Simulation summary

| crystal | space group | theory | result |
|---|---|---|---|
| C13H11ClN2O7 | No. 2 | r²SCAN+rVV10 | ΔE_hull 565 meV per atom; cohesive energy 4.73 eV per atom; mass density 1.65 g/cm3 |
| Ni4Rh | I4/mmm | DFT (r2SCAN) | lightness in the CIE L*a*b* color space 87; CIELAB red-green coordinate a* 1; CIELAB b* 0.00; metric chroma C*ab 1 |
| Y4AuInO | No. 63 | DFT (r2SCAN) | E_f -1.3 eV per atom |
| ZnNi9O10 | No. 2 | r²SCAN+U | n-type DOS effective mass 0.33 m_0; effective density of states in the conduction band at room temperature 4.8e+18 cm^-3; CB1–CB2 separation within the CBM spin channel 0.41 eV; effective mass of a hole (m*h) 2.7 m_0; density-of-states mass md* for holes 7.4 m_0; valence band effective density of states Nv at room temperature 5.1e+20 cm^-3 |
| Ti2CoRh | No. 123 | DFT (r2SCAN) | imaginary part of the interband dielectric function at 3 eV 23; imaginary part of the interband dielectric function at 5 eV 12 |
| SrY4Ag5 | P4/mmm | DFT (r2SCAN) | electronic DOS at the Fermi energy 0.62 per eV per atom |
| Cs2NdInCl6 | P21/c | r²SCAN+rVV10 | Vzz(Cs) 2.34 ×10²¹ V/m²; asymmetry parameter of the electric field gradient at Cs 0.85; Cs quadrupolar coupling magnitude 0.194 MHz; max. NQR freq. (Cs) 0.038 MHz; Vzz(In) 1.29 ×10²¹ V/m²; asymmetry parameter of the electric field gradient at In 0.33 |
| Sc2In4O9 | No. 165 | DFT (r2SCAN) | mean Sc Bader volume 8.6 Å³; mean In Bader volume 11.9 Å³; mean O Bader volume 13.5 Å³ |